* Hg5MnSe2Te4 (space group P3m1): DFT (r2SCAN) (remark: not the ground state) density of states N(E) averaged over approximately EF ± 0.4 eV 0.060 states/eV per atom, electron spin polarization in an energy window around EF 35.59 %, max. atomic spin moment ms 4.548 μB